MgPd₄Pt₃₅ (I4/m, No. 87) was studied in r2SCAN, where its theoretical band gap equals 0.00 eV.

Tb₄Fe₂Ni₂C₄H (P4₂/mmc, No. 131) was studied in r2SCAN, where its shear modulus equals 63 GPa and its Young's modulus equals 163 GPa.

Within r2SCAN, InTaO (R-3m) is found to have a theoretical band gap of 0.00 eV.

The (102̄) facet of V₂Fe₂C₃ (C2/m, No. 12) was studied in r2SCAN, where its surface energy equals 1.63 J/m².

Ba₂CuSe₃ (P2₁/c, No. 14) was studied in HSE06, where its theoretical least direct gap equals 1.98 eV and its density equals 5.29 g/cm³.

InSe (I4/mcm, No. 140) was studied in r²SCAN+rVV10 (remark: the crystal is unstable), where its energy to give off solid Se equals 1.13 eV per Se atom.

Within r2SCAN, Ba₃LaCuAs₄ (P2₁/c, No. 14) is found to have a volume of 32.0 Å³ per atom.

The (10-12) surface of NbWMn4 (P63mc) was studied in r2SCAN, where its surface energy equals 2.57 J/m².

Ag₂HgSnTe₄ (I4̄2m, No. 121) was studied in r²SCAN+rVV10, where its volume equals 33.3 Å³ per atom.

Within r2SCAN, Mg₂TaO₄ (P1, No. 1) is found to have a theoretical least direct gap of 0.79 eV.

Within r2SCAN, TaVMn₂ (Fm3̄m, No. 225) is found to have a shear modulus of 124 GPa and a Young's modulus of 319 GPa.

TlMg₂OsO₆ (C2, No. 5) was studied in PBE0, where its theoretical band gap equals 2.95 eV.